DFT results

1. bare Cu(111) surface, C atom (in C2H6Al; bonded to 3 H and Al; one of 2 alike) of the adsorbed product of the step AlHMe2 → AlMe2* + H*, 1.14 nm⁻² coverage: RPBE ΔSCF on r2SCAN+rVV10 geometries (remark: its lab check passed, but had no case like this; the product may have lower forms) C 1s core-level binding energy (CLBE, Fermi-level reference, aligned to one measured peak) 283.11 eV
2. a-InGaZnO (In:Ga:Zn = 5:1:6), hydroxyl's O at interstitial H (charge +1): HSE06 on r2SCAN geometries (remark: such values missed their lab check; a learned potential made the glass; some sites aren't minima in HSE06; some sites include a lasting rearrangement of the glass) mean magnitude of the ¹⁷O quadrupolar coupling constant C_Q over the 8 sites coordinated by 1 In and 2 Zn 4.95 MHz
3. hydroxylated α-cristobalite SiO$_{2}$(101) (single silanols, 4.9 OH/nm²), reaction O-Sn(NMe2)3* + N2H4 → O-Sn(NMe2)2(NHNH2)* + HNMe2 (co-reactant's ligand exchange; following O-H* + Sn(NMe2)4 → O-Sn(NMe2)3* + HNMe2; the grafted Sn is bonded to one O of the surface), cell area 1.63 nm²: transition-state theory on HSE06-D3(BJ)//r2SCAN+rVV10 with a ωB97M-V cluster correction (remark: r2SCAN+rVV10 missed its lab check on barriers; a barrierless path may exist; the products lie above the transition state) common logarithm of the rate coefficient in s⁻¹ for reaction from the adsorbed state at T = 100 °C 11.4, common logarithm of the rate coefficient in s⁻¹ for reaction from the adsorbed state at T = 200 °C 11.7, common logarithm of the rate coefficient in s⁻¹ for reaction from the adsorbed state at T = 300 °C 11.9, common logarithm of the rate coefficient in s⁻¹ for reaction from the adsorbed state at T = 400 °C 12.0
4. SiHCl$_{3}$ + CH$_{3}$CH$_{2}$OH → SiHCl$_{2}$OCH$_{2}$CH$_{3}$ + HCl TS (protolysis, gas phase), on the singlet potential energy surface: ωB97X-D3(BJ) d(Si–Cl) of the breaking bond 2.59 Å, Mayer bond order (MBO) of the Si–Cl bond being broken 0.50, d(H–O) of the breaking bond 1.08 Å, Mayer bond order (MBO) of the H–O bond being broken 0.62, Si-O distance (forming bond) 1.75 Å, Si–O Mayer bond order (forming bond) 0.84